DFT results

Crystal, Case, Functional, Remark, Areal density of contacts from the film's O to the electrode's Al [per nm²], Shortest length of contacts from the film's O to the electrode's Al [Å], Mean length of contacts from the film's O to the electrode's Al [Å], Areal density of contacts from the film's Zn to the electrode's Al [per nm²], Shortest length of contacts from the film's Zn to the electrode's Al [Å], Mean length of contacts from the film's Zn to the electrode's Al [Å]
wurtzite-type Zn₀.₆₇Mg₀.₃₃O(0001) capacitor with Al-terminated NiAl(001) electrodes at zero bias, "8 cation planes thick, ordered alloy with zigzag chains of the rarer cation, CsCl-type NiAl strained to fit the film, single domain, at the interface that the polarization points away from", r2SCAN+rVV10, not checked against measurements; an interface reacted, 11.0, 1.79, 1.81, 1.2, 2.54, 2.54